First-principles data

Task: estimate the PET-MAD-S 1.6+D3(BJ) (machine-learned potential) result for Cs3KAg2As2 (space group Pm, #6) (remark: without LO-TO splitting).
Answer: highest-frequency Γ mode without LO–TO splitting 221 cm-1

Task: estimate the r2SCAN+D3(BJ) result for SnTe2 (space group P-3m1, #164) (remark: without LO-TO splitting).
Answer: highest-frequency Γ mode without LO–TO splitting 156 cm-1

Task: estimate the LDA result for Sc4CoCu3 (space group P4/mmm, #123) (remark: without LO-TO splitting).
Answer: highest-frequency Γ mode without LO–TO splitting 281 cm-1

Q: What does PET-MAD-S 1.6 (machine-learned potential) give for Ga5N3Se3 (space group Pmm2) (remark: without LO-TO splitting)?
A: The highest-frequency Γ mode without LO–TO splitting is 625 cm-1.